1. F-terminated m-HfO2(-111) (18.3 F nm⁻²), C atom (bonded to O and 2 C) of intact adsorbed acetone, areal coverage of 0.76 per square nanometer: r2SCAN on r2SCAN+rVV10 geometries (remark: the surface is metastable, as it has a lower form; a bond of the surface opens) ground-state partial charge on C from Bader analysis 0.89 e
2. α-cristobalite SiO2(101) with 2.4 OSiMe3 and 2.4 OH per nm², C atom (in a molecule with no bond to the surface; bonded to H and 2 N) of intact adsorbed imidazole, coverage 0.61 per nm²: r2SCAN on r2SCAN+rVV10 geometries (remark: one of several forms of this termination) ground-state partial charge on C from Bader analysis 1.04 e, final-state partial charge on C from Bader analysis, including the charge of the core hole -0.21 e, gain in QTAIM electron population of the adsorbate due to the core hole (exaggerates the charge transfer) 0.10